Calculations on Zn on Ga's site next to a vacancy of P in zinc-blende GaP in F-43m (charge +2, atom: P with 1 Zn at 2.29 Å and 3 Ga at 2.34 to 2.37 Å, 2.3 Å from the defect) with HSE06 ΔSCF on r2SCAN geometries (remark: such values missed their lab check, which had only other elements; one k-point can split like atoms by about 0.3 eV) yield a ΔEB(P 2p) relative to the perfect crystal of 0.25 eV.
Calculations on the Sn(In)–Cd(In) complex in zincblende indium phosphide in F-43m (charge 0, atom: P with 1 Sn at 2.50 Å, 2 In at 2.57 Å and 1 Cd at 2.58 Å, 2.5 Å from the defect) with HSE06 ΔSCF on r2SCAN geometries (remark: such values missed their lab check, which had only other elements; one k-point can split like atoms by about 0.3 eV) yield a ΔEB(P 2p) relative to the perfect crystal of 0.12 eV.
With r2SCAN ΔSCF, we obtain for Mg on Si's site next to P on C's site in 4H-SiC in P63mc (4H polytype, charge -1, on the C site with 4 Si at 1.89 Å and the Si site with 4 C at 1.88 to 1.89 Å, atom: P with 3 Si at 2.12 to 2.13 Å and 1 Mg at 2.32 Å, part of the defect) (remark: such values missed their lab check, which had only other elements) a P 2p BE shift referenced to the phosphorus-on-silicon defect with charge +1 of -4.59 eV, an initial-state P 2p binding-energy shift with respect to the P_Si defect with charge +1 of -4.53 eV and a core-hole screening contribution to the P 2p binding-energy shift with respect to substitutional P_Si with charge +1 of -0.06 eV.